Within SevenNet-0 (machine-learned potential), half-Heusler ZrCoBi is found to have an average volume per atom of 20 Å³ per atom.
Within PET-OMat-S (machine-learned potential), ordered Hf0.75Zr0.25PtGe (P-43m) is found to have a shear sound speed (polycrystalline) of 2.179 km/s and a Debye temperature derived from elastic moduli of 269.4 K.